{"compound": "α-cristobalite SiO2(101) terminated by 4.9 non-geminal single silanol groups per nm²", "system": "reaction O-GaMe2* + H2O → O-GaMe(OH)* + CH4 (co-reactant's ligand exchange; following O-H* + GaMe3 → O-GaMe2* + CH4; the grafted Ga is bonded to one O and one OH of the surface), 1.63 nm² cell", "method": "r2SCAN+rVV10", "Ga-O distance at the transition state (a bond that the reaction forms) [Å]": 1.92, "H-O distance at the transition state (a bond that the reaction forms) [Å]": 1.37, "H-C distance at the transition state (a bond that the reaction forms) [Å]": 1.33, "O-H distance at the transition state (a bond that the reaction breaks, shorter of two) [Å]": 1.07, "O-H distance at the transition state (a bond that the reaction breaks, longer of two) [Å]": 1.33, "Ga-C distance at the transition state (a bond that the reaction breaks) [Å]": 2.16}